Calculations on monoclinic GeTeS (100) (space group P21/c, #14) with r2SCAN+rVV10 yield an ionization energy of 5.5 eV. Calculations on the (10-14) surface of CaMgO2 (space group R-3m) with r2SCAN meta-GGA yield an ionization energy of 4.6 eV. With r2SCAN meta-GGA, we obtain for CsGaS2-mC16 (010) (space group C2/c, #15) an ionization energy of 4.9 eV. Calculations on monoclinic Ga3SiCN3 (010) (space group Pm, #6) with r2SCAN meta-GGA yield an ionization energy of 4.8 eV.